Simulation summary

harmonic transition-state theory on r2SCAN+rVV10//rev-vdW-DF2 gives the reaction MoH2(EtCp)2* → MoH2(cyclo[C(CHCH3)CHCHCHCH])(EtCp)* + H* on Mo(110) precovered with 1.7 (EtCp) per nm² (1.75 nm² cell) (remark: the same calculation in rev-vdW-DF2 missed its lab check on clean surfaces' barriers; may be too fast, as any rise to the separated fragments isn't counted) a log10 of the probability of reaction per impinging gas molecule at 300 °C, provided the layer does not block it of 0.0.
harmonic transition-state theory on RPBE//rev-vdW-DF2 gives the reaction Ru(tmm)(CO)3* → Ru(CO)3* + tmm* on Ru(10-15) precovered with 8.9 CO per nm² (1.69 nm² cell, tmm: trimethylenemethane) (remark: the saddle has no imaginary mode on a rigid slab; may be too fast, as any rise to the separated fragments isn't counted) a log10 of the probability of reaction per impinging gas molecule at 300 °C, provided the layer does not block it of -24.9.
harmonic transition-state theory on optB88-vdW//rev-vdW-DF2 predicts that *CH3OH → *CH2OH + *H on Rh(111) predosed with fluorine to 11.9 atoms nm⁻² (surface cell area 1.01 nm²) (remark: the same calculation in rev-vdW-DF2 missed its lab check on clean surfaces' barriers; the barrier may be too high, as the path starts above the reactants' lowest state; any barrier to entering the layer is left out; only an estimate, as no saddle converged) has a log10 of the probability of reaction per impinging gas molecule at 300 °C, provided the layer does not block it of -5.7.